Computed values

Cu2SiSe3 (Cmc21) was studied in PBEsol, where its bulk modulus equals 75 GPa.

Within rVV10, trigonal Br6RuZr (P31m) (using the ZrRuI6 cell parameters) is found to have a lowest optical phonon at the zone centre (negative if imaginary) of 10.75 cm⁻¹.